Within r2SCAN+rVV10 with HSE06 band edges, Se on Sb's site in Ca2Sb (I4/mmm) (in the growth that favours it most) (remark: further charges may be stable) is found to have a formation energy with Fermi level in mid gap of 0.67 eV. Within r2SCAN with HSE06 band edges, a Mg-on-Cu antisite defect (MgCu) in Cu2MgSnS4 (I-42m, No. 121) (in the growth regime where the defect forms most readily) (remark: further charges may be stable) is found to have a formation energy with Fermi level in mid gap of 0.46 eV. A substitutional C impurity at the As site (CAs) in monoclinic CoAs2 (site 4e, (x, y, z) = (0.16, 0.13, 0.83), μ limit with the lowest defect E_form) was studied in r2SCAN with HSE06 band edges, where its formation energy with Fermi level in mid gap equals 3.46 eV. A Te-on-Se antisite defect (TeSe) in Cu2Al2TeSe3 (C2, No. 5) (Wyckoff position 4c at (0.25, 0.26, 0.75), growth conditions giving the defect its lowest formation energy) was studied in r2SCAN with HSE06 band edges, where its formation energy with Fermi level in mid gap equals 0.07 eV.